Relaxed structures from a DFT study of the reaction Ta-N + CH3OH → Ta-OCH3 + H-N of one molecule with one Ta-N bond in amorphous Ta3N5

They can include metastable forms, forms that only their symmetry keeps from distorting, and reference structures, such as a clean host or a free molecule. Many lattices were held, and may come from another functional. Learned potentials proposed many of the starting structures, and made any amorphous part.

A cell of the film with the gas or its products, at a minimum along the reaction's path (1 C, 4 H, 70 N, 1 O and 42 Ta atoms), relaxed in r2SCAN+rVV10:
118
Lattice="11.4739 -0.0054 -0.1285 -0.0057 10.9407 -0.2157 -0.1286 -0.2214 11.2567" pbc="T T T"
Ta 4.034 4.385 -0.069
Ta 6.961 5.024 0.056
N 3.894 7.176 0.234
N 10.748 3.292 0.445
Ta 2.216 1.706 0.546
Ta 11.073 8.641 0.527
N 10.228 10.426 0.493
N 6.281 0.603 0.829
N 9.933 7.09 0.898
N 7.589 3.345 0.998
N 2.648 3.547 1.044
N 7.145 6.686 1.018
N 5.74 8.764 0.972
Ta 10.672 1.451 1.155
Ta 10.986 5.148 1.153
N 3.383 0.444 1.433
N 5.083 5.021 1.448
N 1.267 5.968 1.463
Ta 2.402 7.567 1.501
Ta 5.114 10.453 1.704
H 8.124 0.251 2.09
N 0.902 1.165 2.144
H 7.544 9.532 2.075
Ta 5.408 7.026 2.243
N 0.769 8.97 2.323
H 9.263 9.894 2.259
N 3.468 9.085 2.434
C 8.262 10.272 2.41
Ta 1.977 10.551 2.549
Ta 8.449 6.766 2.642
N 9.548 1.773 2.725
N 9.493 4.977 2.723
Ta 8.335 3.276 2.846
Ta 2.259 4.687 2.795
N 0.377 4.147 2.85
N 3.44 6.481 2.944
Ta 5.36 4.023 3.221
N 6.745 5.626 3.33
N 6.586 2.52 3.523
N 3.61 3.295 3.547
N 7.486 8.059 3.628
N 5.584 10.595 3.606
N 10.175 7.556 3.832
O 8.137 10.536 3.825
H 9.015 10.187 4.172
Ta 10.796 4.347 4.346
N 5.239 7.677 4.277
Ta 3.4 8.369 4.311
Ta 0.117 8.734 4.374
N 2.066 10.338 4.443
N 10.612 10.455 4.53
Ta 10.094 1.438 4.698
N 9.033 3.333 4.837
N 1.985 4.753 4.796
N 1.738 7.544 4.89
Ta 6.601 9.256 4.941
Ta 5.885 1.304 4.981
N 0.13 2.56 5.099
N 5.132 4.69 5.065
Ta 6.311 6.27 5.351
N 8.25 5.841 5.454
N 4.052 1.701 5.616
Ta 3.506 3.785 5.673
N 11.073 5.564 5.833
Ta 9.669 7.028 5.877
N 4.074 9.35 5.917
N 8.552 8.851 6.042
Ta 3.115 0.16 6.216
Ta 1.686 6.075 6.168
N 6.712 0.042 6.285
N 6.87 2.528 6.262
N 11.286 8.506 6.294
Ta 10.002 10.153 6.527
N 9.668 1.19 6.596
Ta 7.962 4.017 6.615
N 6.221 8.083 6.699
N 3.538 5.844 6.755
Ta 0.476 2.424 7.065
N 1.552 0.846 7.23
N 1.721 3.869 7.187
N 6.511 5.294 7.22
Ta 7.727 1.232 7.612
N 4.367 3.373 7.787
Ta 4.665 9.001 7.835
N 9.477 7.059 7.904
Ta 7.716 8.552 8.048
Ta 4.832 5.243 8.137
N 11.28 10.369 8.13
N 3.865 0.021 8.199
N 8.553 3.088 8.173
N 1.092 6.526 8.241
N 8.643 10.323 8.23
Ta 0.25 8.364 8.386
N 11.217 3.016 8.61
N 4.309 7.363 8.842
N 2.101 9.031 8.789
Ta 4.555 1.822 8.922
Ta 0.979 4.702 8.954
Ta 1.77 0.069 9.081
N 6.443 1.23 9.066
N 6.087 9.25 9.137
N 2.665 5.037 9.816
Ta 9.376 6.594 9.794
N 7.643 7.439 9.797
N 10.445 8.489 9.815
Ta 10.106 10.635 9.774
Ta 9.752 3.362 9.868
Ta 2.611 7.116 9.86
N 2.846 1.625 9.983
N 5.511 5.496 10.053
N 8.421 4.822 10.192
N 10.966 5.152 10.163
N 9.072 1.356 10.512
Ta 5.778 7.634 10.451
N 0.541 0.552 10.665
N 5.229 2.835 10.674
Ta 6.929 1.631 11
N 1.244 7.881 11.064

A cell of the film with the gas or its products, at a minimum along the reaction's path (1 C, 4 H, 70 N, 1 O and 42 Ta atoms), relaxed in r2SCAN+rVV10:
118
Lattice="11.4739 -0.0054 -0.1285 -0.0057 10.9407 -0.2157 -0.1286 -0.2214 11.2567" pbc="T T T"
Ta 4.04 4.388 -0.061
Ta 6.975 5.029 0.049
N 3.891 7.163 0.218
N 10.826 3.27 0.39
Ta 2.228 1.669 0.541
Ta 11.052 8.654 0.561
N 10.172 10.42 0.563
N 6.205 0.599 0.77
N 9.937 7.079 0.882
N 5.757 8.759 0.943
N 7.583 3.341 0.99
N 2.675 3.508 1.039
N 7.152 6.686 1.008
Ta 11.01 5.116 1.137
Ta 10.696 1.455 1.157
N 3.389 0.402 1.423
N 5.107 5.026 1.442
N 1.295 5.921 1.449
Ta 2.4 7.539 1.483
Ta 5.119 10.419 1.709
H 7.904 0.726 2.144
N 0.927 1.124 2.131
Ta 5.4 7.038 2.216
N 0.793 8.933 2.322
N 3.494 9.034 2.425
H 7.39 10.047 2.365
H 9.064 10.417 2.37
Ta 1.991 10.513 2.542
Ta 8.464 6.836 2.639
C 8.092 10.844 2.596
N 9.655 1.971 2.709
N 9.533 5.002 2.717
Ta 8.341 3.375 2.822
N 0.398 4.097 2.817
Ta 2.269 4.646 2.79
N 3.473 6.449 2.955
Ta 5.355 4.053 3.229
N 6.747 5.734 3.361
N 6.576 2.577 3.503
N 3.636 3.27 3.529
N 7.663 8.315 3.481
N 5.523 10.525 3.64
N 10.222 7.509 3.849
H 9.657 9.904 3.974
O 8.015 0.307 4.174
Ta 10.834 4.261 4.327
N 5.332 7.703 4.262
Ta 3.443 8.326 4.305
Ta 0.181 8.666 4.389
N 2.048 10.281 4.438
N 10.47 10.37 4.41
Ta 9.895 1.443 4.716
N 1.985 4.671 4.79
Ta 6.001 1.237 4.913
N 8.994 3.353 4.856
N 1.764 7.481 4.872
Ta 6.686 9.235 4.948
N 0.057 2.462 5.075
N 5.138 4.637 5.099
Ta 6.239 6.232 5.411
N 8.191 5.888 5.52
N 4.107 1.635 5.57
Ta 3.518 3.692 5.67
N 11.073 5.511 5.799
Ta 9.7 6.977 5.875
N 4.005 9.281 5.944
N 8.552 8.81 6.038
Ta 3.131 0.128 6.199
Ta 1.714 6.01 6.157
N 6.862 2.48 6.282
N 11.29 8.527 6.275
N 6.682 -0.027 6.354
N 9.715 1.159 6.648
Ta 7.926 3.99 6.636
Ta 9.96 10.118 6.555
N 3.565 5.82 6.732
N 6.216 8.049 6.688
Ta 0.445 2.356 7.03
N 1.53 0.785 7.191
N 1.712 3.813 7.157
N 6.486 5.244 7.285
Ta 7.709 1.195 7.637
N 4.338 3.322 7.764
Ta 4.673 8.985 7.821
N 9.614 7.083 7.926
Ta 7.703 8.525 8.052
N 11.249 10.316 8.143
N 3.85 -0.012 8.188
N 8.555 3.061 8.173
Ta 4.794 5.191 8.163
N 1.11 6.492 8.207
N 8.643 10.288 8.237
Ta 0.187 8.305 8.388
N 11.229 2.982 8.592
N 4.305 7.355 8.836
N 2.054 8.992 8.81
Ta 4.522 1.788 8.92
Ta 0.999 4.659 8.921
Ta 1.735 0.017 9.064
N 6.418 1.206 9.067
N 6.107 9.229 9.128
N 7.64 7.372 9.737
Ta 9.769 3.338 9.85
N 2.689 5.014 9.785
Ta 9.408 6.582 9.82
Ta 2.591 7.111 9.84
Ta 10.097 10.615 9.81
N 10.437 8.494 9.862
N 2.801 1.583 9.955
N 10.983 5.139 10.129
N 5.516 5.488 10.055
N 8.452 4.807 10.207
Ta 5.783 7.614 10.431
N 9.063 1.344 10.515
N 0.52 0.493 10.673
N 5.2 2.826 10.655
Ta 6.905 1.625 10.988
N 1.227 7.841 11.073

A cell of the film after the reaction (1 C, 4 H, 70 N, 1 O and 42 Ta atoms), relaxed in r2SCAN+rVV10:
118
Lattice="11.4739 -0.0054 -0.1285 -0.0057 10.9407 -0.2157 -0.1286 -0.2214 11.2567" pbc="T T T"
Ta 4.031 4.382 -0.063
Ta 6.96 5.011 0.033
N 3.877 7.116 0.197
N 10.839 3.234 0.358
Ta 2.206 1.65 0.521
N 10.189 10.406 0.54
Ta 11.06 8.639 0.553
N 6.321 0.576 0.86
N 9.919 7.076 0.858
N 5.747 8.736 0.931
N 7.582 3.341 0.986
N 2.654 3.492 1.016
N 7.133 6.662 1.003
Ta 10.993 5.098 1.114
Ta 10.647 1.454 1.183
N 3.402 0.395 1.4
N 5.092 5.012 1.448
N 1.249 5.938 1.474
Ta 2.42 7.52 1.472
Ta 5.143 10.409 1.693
H 8.309 0.453 2.124
N 0.911 1.082 2.094
Ta 5.409 7.023 2.24
N 0.79 8.927 2.321
N 3.506 9.01 2.42
H 7.572 9.893 2.399
Ta 2.011 10.5 2.514
Ta 8.438 6.803 2.618
H 9.299 10.086 2.611
C 8.346 10.607 2.645
N 9.612 2.016 2.719
N 9.549 5.013 2.712
Ta 8.296 3.425 2.816
N 0.384 4.015 2.756
Ta 2.226 4.62 2.766
N 3.453 6.43 2.948
Ta 5.317 4.019 3.226
N 6.763 5.63 3.361
N 6.558 2.55 3.501
N 3.582 3.248 3.538
N 7.511 8.189 3.498
N 5.604 10.513 3.608
N 10.125 7.57 3.823
O 8.191 0.2 4.176
Ta 10.883 4.207 4.313
N 5.274 7.636 4.283
Ta 3.404 8.302 4.3
Ta 0.111 8.676 4.346
N 2.123 10.288 4.409
N 10.801 10.558 4.548
Ta 9.689 1.477 4.768
N 1.888 4.652 4.764
Ta 5.955 1.229 4.92
N 8.997 3.396 4.88
N 1.709 7.489 4.853
Ta 6.62 9.194 4.978
H 0.247 0.061 5.098
N -0.004 2.414 5.089
N 5.091 4.612 5.09
Ta 6.224 6.195 5.41
N 4.103 1.634 5.565
Ta 3.461 3.685 5.644
N 8.162 5.861 5.559
N 11.037 5.511 5.765
Ta 9.673 6.959 5.862
N 4.05 9.27 5.917
N 8.519 8.82 6.017
Ta 1.657 6.012 6.128
Ta 3.153 0.112 6.203
N 11.245 8.478 6.248
N 6.647 -0.039 6.344
N 6.88 2.449 6.258
Ta 9.943 10.101 6.527
N 9.623 1.144 6.692
Ta 7.903 3.975 6.668
N 3.506 5.788 6.71
N 6.196 8.006 6.705
Ta 0.427 2.329 7.011
N 1.687 3.782 7.137
N 1.522 0.747 7.155
N 6.436 5.203 7.275
Ta 7.675 1.159 7.654
N 4.308 3.288 7.765
Ta 4.644 8.951 7.824
N 9.579 7.09 7.918
Ta 7.688 8.506 8.052
N 11.225 10.285 8.114
N 3.839 -0.038 8.188
N 8.474 3.037 8.231
Ta 4.739 5.162 8.152
N 1.077 6.464 8.195
N 8.616 10.264 8.247
Ta 0.147 8.28 8.352
N 11.182 2.98 8.555
N 4.282 7.315 8.829
N 2.039 8.954 8.763
Ta 4.507 1.769 8.938
Ta 0.976 4.633 8.907
Ta 1.72 -0.015 9.033
N 6.389 1.148 9.101
N 6.073 9.196 9.13
N 7.619 7.347 9.736
Ta 9.751 3.321 9.843
N 2.671 4.989 9.767
Ta 9.395 6.581 9.828
Ta 2.556 7.089 9.813
Ta 10.097 10.602 9.808
N 2.773 1.555 9.935
N 10.435 8.473 9.854
N 5.499 5.448 10.035
N 10.975 5.124 10.124
N 8.459 4.804 10.233
Ta 5.757 7.582 10.425
N 9.05 1.324 10.54
N 0.513 0.464 10.632
N 5.185 2.795 10.676
Ta 6.923 1.601 11.001
N 1.234 7.838 11.069

A cell of the film with the gas or its products, at a minimum along the reaction's path (1 C, 4 H, 70 N, 1 O and 42 Ta atoms), relaxed in r2SCAN+rVV10:
118
Lattice="11.4739 -0.0054 -0.1285 -0.0057 10.9407 -0.2157 -0.1286 -0.2214 11.2567" pbc="T T T"
Ta 3.962 4.253 -0.12
Ta 6.888 4.937 0.03
N 3.851 7.204 0.216
N 10.682 3.251 0.438
N 10.204 10.412 0.421
Ta 2.173 1.628 0.497
Ta 11.016 8.604 0.46
N 6.326 0.485 0.834
N 9.964 6.971 0.761
N 7.522 3.248 0.953
N 2.566 3.463 1.011
N 7.031 6.595 0.98
N 5.774 8.703 1.01
Ta 10.61 1.395 1.126
Ta 10.947 5.105 1.11
N 1.277 5.864 1.321
H 7.334 8.844 1.302
N 3.357 0.397 1.419
N 4.952 4.943 1.411
Ta 2.317 7.525 1.466
O 8.291 8.806 1.704
Ta 5.093 10.408 1.707
H 8.072 10.826 1.886
N 0.849 1.106 2.104
Ta 5.297 6.942 2.207
N 0.718 8.913 2.287
N 3.438 9.033 2.401
C 8.515 10.003 2.432
H 9.578 10.125 2.542
Ta 1.941 10.506 2.509
N 9.367 4.956 2.626
Ta 8.381 6.818 2.636
N 9.472 1.677 2.695
Ta 8.291 3.216 2.77
Ta 2.221 4.653 2.751
N 0.304 4.24 2.901
N 3.324 6.445 2.911
Ta 5.305 3.962 3.183
N 6.681 5.581 3.253
H 8.096 9.951 3.436
N 6.543 2.459 3.473
N 3.561 3.243 3.491
N 5.638 10.523 3.577
N 10.124 7.505 3.777
N 7.393 7.909 3.873
Ta 10.619 4.389 4.317
N 5.128 7.568 4.257
Ta 3.35 8.344 4.284
Ta 0.043 8.696 4.333
N 2.058 10.32 4.402
N 10.568 10.437 4.523
Ta 10.06 1.431 4.688
N 8.936 3.253 4.787
N 2.029 4.755 4.763
Ta 5.903 1.268 4.907
N 1.687 7.554 4.908
N 0.059 2.601 5.048
N 5.111 4.648 5.014
Ta 6.502 9.173 5.061
Ta 6.32 6.231 5.269
N 8.27 5.735 5.376
N 4.067 1.66 5.568
Ta 3.488 3.756 5.65
N 11.052 5.528 5.82
Ta 9.618 6.974 5.925
N 4.154 9.367 5.86
N 6.984 0.035 6.063
Ta 1.656 6.032 6.138
N 8.491 8.752 6.062
Ta 3.114 0.142 6.162
N 6.806 2.474 6.277
N 11.207 8.451 6.271
Ta 9.937 10.104 6.443
N 9.74 1.196 6.62
Ta 7.901 3.978 6.576
N 3.503 5.79 6.743
N 6.148 8.032 6.747
Ta 0.415 2.368 7.013
N 1.665 3.839 7.137
N 1.543 0.83 7.169
N 6.484 5.279 7.16
Ta 7.763 1.222 7.598
N 4.34 3.333 7.761
Ta 4.565 8.949 7.848
N 9.406 6.961 7.906
N 8.539 3.069 8.127
Ta 4.809 5.206 8.095
Ta 7.671 8.497 8.063
N 11.256 10.329 8.059
N 3.828 -0.013 8.156
N 1.061 6.49 8.228
N 8.589 10.277 8.198
Ta 0.22 8.334 8.348
N 11.207 2.93 8.592
N 2.11 8.991 8.708
N 4.263 7.273 8.829
Ta 4.544 1.77 8.872
Ta 0.956 4.64 8.894
Ta 1.742 0.043 9.014
N 6.43 1.158 9.008
N 5.991 9.191 9.138
Ta 10.079 10.598 9.706
Ta 9.738 3.317 9.832
N 2.619 4.982 9.799
Ta 9.322 6.5 9.823
Ta 2.564 7.061 9.833
N 7.581 7.376 9.794
N 10.379 8.456 9.752
N 2.836 1.59 9.947
N 5.441 5.415 10.033
N 10.912 5.07 10.084
N 8.354 4.75 10.175
Ta 5.715 7.545 10.439
N 9.033 1.315 10.452
N 0.525 0.499 10.604
N 5.204 2.732 10.646
Ta 6.908 1.529 10.962
N 1.179 7.871 11.013

A cell of the film after the reaction (1 C, 4 H, 70 N, 1 O and 42 Ta atoms), relaxed in r2SCAN+rVV10:
118
Lattice="11.4739 -0.0054 -0.1285 -0.0057 10.9407 -0.2157 -0.1286 -0.2214 11.2567" pbc="T T T"
Ta 3.982 4.338 -0.109
Ta 6.919 4.998 0.033
N 3.792 7.234 0.175
N 10.668 3.263 0.421
Ta 2.223 1.645 0.504
N 10.197 10.527 0.492
H 7.609 7.462 0.576
Ta 10.798 8.644 0.644
N 6.28 0.552 0.794
N 9.973 6.826 0.751
N 5.703 8.697 0.934
N 7.497 3.33 0.986
N 2.641 3.475 1.025
Ta 10.987 5.072 1.131
N 7.206 6.675 1.095
Ta 10.693 1.432 1.186
N 1.325 5.82 1.302
N 3.376 0.384 1.413
N 5.01 5.039 1.414
Ta 2.241 7.542 1.414
H 8.374 10.633 1.446
Ta 5.115 10.411 1.68
O 9.007 8.711 1.828
N 0.92 1.154 2.154
Ta 5.281 7.024 2.204
C 8.3 9.879 2.211
N 0.712 8.899 2.305
H 7.27 9.596 2.324
N 3.44 9.025 2.378
Ta 1.944 10.488 2.5
N 9.483 1.671 2.713
N 9.438 4.929 2.705
Ta 8.342 3.222 2.788
Ta 2.265 4.671 2.767
Ta 8.521 6.84 2.82
N 0.361 4.19 2.893
N 3.315 6.494 2.918
Ta 5.367 4.04 3.194
H 8.674 10.252 3.166
N 6.687 5.699 3.277
N 6.578 2.521 3.501
N 3.628 3.299 3.498
N 5.629 10.575 3.576
N 10.243 7.414 3.929
N 7.512 8.053 3.904
N 5.173 7.639 4.22
Ta 10.719 4.331 4.347
Ta 3.357 8.345 4.257
Ta 0.088 8.72 4.432
N 2.038 10.3 4.395
N 10.495 10.392 4.534
Ta 10.039 1.398 4.714
N 8.974 3.261 4.811
N 2.002 4.748 4.779
Ta 5.913 1.305 4.893
N 0.079 2.524 5.039
N 5.142 4.699 5.029
N 1.721 7.562 4.959
Ta 6.539 9.228 5.055
Ta 6.323 6.295 5.298
N 8.27 5.818 5.385
N 4.06 1.681 5.57
Ta 3.508 3.782 5.646
N 4.147 9.397 5.831
N 11.055 5.45 5.909
N 7.06 0.09 6.021
Ta 9.707 6.953 5.974
N 8.515 8.725 6.142
Ta 3.101 0.159 6.155
Ta 1.663 6.038 6.172
N 6.793 2.506 6.303
N 11.239 8.479 6.345
Ta 9.931 10.085 6.5
Ta 7.899 4.008 6.555
N 9.779 1.191 6.663
N 3.512 5.785 6.736
N 6.151 8.072 6.732
Ta 0.421 2.334 7.02
N 1.684 3.809 7.142
N 1.498 0.766 7.172
N 6.493 5.322 7.187
Ta 7.784 1.265 7.607
N 4.352 3.359 7.753
Ta 4.538 8.975 7.796
N 9.519 7.032 7.997
N 3.814 0.005 8.134
N 8.586 3.111 8.08
Ta 4.813 5.229 8.112
Ta 7.682 8.511 8.082
N 11.218 10.288 8.147
N 1.058 6.497 8.22
N 8.563 10.292 8.238
Ta 0.12 8.308 8.515
N 11.246 2.885 8.614
N 4.198 7.309 8.773
N 2.061 9.007 8.779
Ta 4.541 1.794 8.862
Ta 0.968 4.628 8.871
Ta 1.723 0.028 9.043
N 6.428 1.207 9.005
N 5.957 9.228 9.099
Ta 9.766 3.332 9.806
N 2.616 4.987 9.787
Ta 2.49 7.094 9.818
N 7.52 7.366 9.813
Ta 10.046 10.651 9.773
Ta 9.3 6.484 9.883
N 10.258 8.505 9.92
N 2.855 1.568 9.951
N 10.89 5.067 10.04
N 8.301 4.727 10.117
N 5.441 5.486 10.056
Ta 5.608 7.646 10.345
N 8.989 1.368 10.42
N 0.521 0.546 10.643
N 5.209 2.822 10.622
Ta 6.895 1.605 10.962
N 1.053 7.829 10.996

A cell of the film after the reaction (1 C, 4 H, 70 N, 1 O and 42 Ta atoms), relaxed in r2SCAN+rVV10:
118
Lattice="11.496 -0.0152 -0.0199 -0.0121 10.8739 -0.235 -0.017 -0.2345 10.8884" pbc="T T T"
O 8.678 7.249 0.009
N 4.608 7.423 -0.017
N 0.717 0.654 0.275
Ta 2.507 7.975 0.302
Ta 2.424 1.931 0.38
N 1.046 3.463 0.411
N 4.536 1.336 0.604
Ta 10.267 3.724 0.647
N 8.307 4.288 0.721
Ta 6.732 0.991 0.844
Ta 10.259 0.504 0.925
H 10.517 7.308 0.907
C 9.514 6.939 1.101
N 9.349 9.577 1.117
H 9.54 5.871 1.254
N 0.922 8.437 1.365
N 6.714 7.1 1.474
N 3.371 9.502 1.501
Ta 1.84 4.97 1.566
N 6.012 10.002 1.731
N 8.575 1.359 1.764
Ta 4.987 8.291 1.809
H 7.472 7.634 1.906
H 9.151 7.359 2.036
Ta 1.335 10.287 2.095
N 2.345 1.133 2.209
Ta 6.98 5.057 2.197
N 2.884 6.633 2.176
Ta 4.266 0.449 2.272
N 0.25 5.67 2.251
N 10.643 3.248 2.601
N 11.029 0.145 2.774
N 6.075 1.46 2.771
N 5.244 4.508 2.83
N 2.272 3.95 3.175
Ta 0.997 7.452 3.159
Ta 9.692 9.62 3.159
Ta 9.194 2.267 3.513
N 7.733 3.568 3.502
N 10.63 7.963 3.543
N 4.984 7.345 3.574
N 7.611 6.18 3.714
N 7.802 8.954 3.731
Ta 6.769 10.752 3.679
N 1.628 9.366 3.817
Ta 3.753 5.732 3.857
Ta 0.014 4.5 4.024
N 3.981 1.431 4.155
Ta 5.695 2.95 4.161
N 1.746 6.137 4.543
N 5.351 9.797 4.536
N 8.753 0.437 4.562
N 10.223 5.717 4.602
Ta 6.466 7.902 4.712
Ta 2.551 2.665 4.769
N 4.122 4.006 5.125
Ta 8.285 5.027 5.114
N 9.986 3.104 5.219
N 10.703 9.718 5.187
N 1.043 1.176 5.391
N 6.288 1.314 5.402
Ta 10.288 7.566 5.562
Ta 1.132 10.111 5.589
N 1.079 3.916 5.796
N 3.95 6.409 5.848
Ta 4.448 0.419 5.907
N 6.703 3.745 5.869
N 6.715 6.179 5.998
Ta 9.185 10.537 6.151
N 0.551 7.702 6.312
Ta 11.377 2.37 6.403
N 3.084 9.901 6.368
Ta 1.901 5.827 6.516
N 3.246 2.054 6.573
N 8.796 8.579 6.585
Ta 5.194 4.839 6.714
N 6.117 8.602 6.746
N 9.277 6.046 6.784
Ta 6.721 2.164 7.215
Ta 4.316 7.659 7.353
N 10.249 0.924 7.511
Ta 7.636 7.102 7.466
N 7.626 0.232 7.617
N 0.787 10.022 7.74
N 5.094 0.773 7.876
N 3.059 4.533 7.921
N 2.523 7.284 7.911
N 0.454 5.668 8.029
N 8.264 2.837 8.198
N 5.531 3.473 8.232
Ta 0.694 8.039 8.345
Ta 6.254 9.835 8.317
Ta 3.764 2.391 8.364
N 0.623 2.602 8.35
N 5.237 6.262 8.35
Ta 2.842 10.079 8.377
Ta 10.09 5.834 8.675
N 4.498 9.171 8.825
N 7.899 5.615 8.929
N 10.383 7.681 9.108
Ta 0.222 0.758 9.173
Ta 8.607 1.061 9.223
N 7.204 8.174 9.17
N 2.494 0.943 9.359
Ta 1.19 4.21 9.377
N 10.041 10.414 9.551
Ta 3.983 5.237 9.734
N 1.89 8.855 9.744
Ta 7.356 3.864 9.818
N 3.224 3.386 10.131
N 10.78 4.701 10.112
N 7.464 10.398 10.057
Ta 8.93 8.918 10.166
N 7.064 1.949 10.263
N 10.095 1.914 10.432
Ta 6.559 6.669 10.371
N 2.193 5.803 10.508
N 5.798 4.779 10.667

A cell of the film after the reaction (1 C, 4 H, 70 N, 1 O and 42 Ta atoms), relaxed in r2SCAN+rVV10:
118
Lattice="11.496 -0.0152 -0.0199 -0.0121 10.8739 -0.235 -0.017 -0.2345 10.8884" pbc="T T T"
N 4.66 7.54 -0.024
O 8.582 7.361 0.103
N 0.698 0.707 0.243
Ta 2.402 1.946 0.354
N 1.042 3.489 0.433
Ta 2.63 8.007 0.38
N 4.564 1.312 0.583
Ta 10.2 3.758 0.686
N 8.246 4.377 0.723
Ta 6.535 1.004 0.785
Ta 10.243 0.562 0.915
H 10.366 7.48 1.095
N 9.268 9.682 1.109
C 9.366 7.082 1.239
H 9.458 6.013 1.39
N 0.942 8.473 1.38
N 3.434 9.504 1.533
N 6.149 10.051 1.549
Ta 1.817 5.016 1.559
N 6.586 6.952 1.602
N 8.619 1.453 1.749
Ta 5.159 8.388 1.929
H 8.873 7.486 2.122
Ta 1.316 10.285 2.107
N 2.354 1.131 2.163
N 0.231 5.726 2.248
N 2.9 6.665 2.197
Ta 7.054 5.124 2.278
Ta 4.222 0.438 2.377
N 10.632 3.308 2.628
N 6.102 1.539 2.709
N 11.021 0.152 2.771
N 5.273 4.573 2.888
Ta 9.671 9.654 3.144
N 2.219 3.997 3.175
Ta 0.954 7.488 3.16
Ta 9.171 2.262 3.478
N 7.736 3.555 3.559
N 10.599 7.997 3.577
N 5.033 7.416 3.724
N 7.715 9 3.701
Ta 6.739 -0.067 3.814
N 1.599 9.413 3.838
Ta 3.749 5.791 3.861
N 7.751 6.155 3.854
N 4.925 10.137 3.923
Ta 0.017 4.549 4.032
N 3.945 1.627 4.082
Ta 5.659 3.001 4.114
N 8.744 0.437 4.548
N 1.723 6.189 4.543
N 10.255 5.758 4.666
Ta 6.643 7.723 4.689
Ta 2.497 2.78 4.787
N 4.074 4.068 5.122
N 10.7 9.724 5.196
N 9.939 3.181 5.272
Ta 8.372 4.948 5.255
N 1.013 1.227 5.395
N 6.24 1.205 5.382
Ta 10.28 7.583 5.609
Ta 1.112 10.165 5.617
Ta 4.372 0.469 5.757
N 6.635 3.702 5.83
N 1.056 3.975 5.822
N 3.899 6.42 5.849
N 6.738 6.093 6.084
Ta 9.179 10.535 6.128
Ta 11.333 2.412 6.417
N 0.534 7.706 6.369
N 3.068 9.947 6.356
N 3.254 2.064 6.538
Ta 1.867 5.906 6.515
N 8.743 8.575 6.601
N 6.09 8.676 6.592
Ta 5.129 4.843 6.721
N 9.267 6.057 6.862
Ta 6.7 2.194 7.166
Ta 4.329 7.701 7.298
N 7.662 0.345 7.508
N 10.26 0.941 7.498
Ta 7.563 7.078 7.531
N 5.099 0.808 7.836
N 0.773 10.01 7.771
N 3.061 4.559 7.894
N 2.541 7.347 7.904
N 0.447 5.74 8.109
Ta 6.204 10.062 8.11
N 8.232 2.9 8.151
N 5.507 3.469 8.23
Ta 3.73 2.41 8.341
N 5.235 6.297 8.286
N 0.616 2.637 8.36
Ta 0.694 8.034 8.433
Ta 2.837 10.053 8.389
Ta 10.057 5.895 8.764
N 4.54 9.212 8.772
N 7.911 5.656 9.013
Ta 0.212 0.772 9.152
Ta 8.612 1.114 9.204
N 10.342 7.745 9.183
N 7.068 8.142 9.247
N 2.506 0.94 9.333
Ta 1.151 4.24 9.403
H 6.124 8.497 9.53
N 9.996 10.466 9.557
Ta 3.942 5.255 9.671
Ta 7.292 3.864 9.773
N 1.922 8.842 9.789
N 7.378 10.441 9.843
N 3.184 3.394 10.095
N 10.767 4.749 10.181
Ta 8.838 8.994 10.179
N 7.113 1.974 10.257
N 10.069 1.976 10.42
N 2.221 5.826 10.53
N 5.7 4.744 10.59
Ta 6.511 6.568 10.571
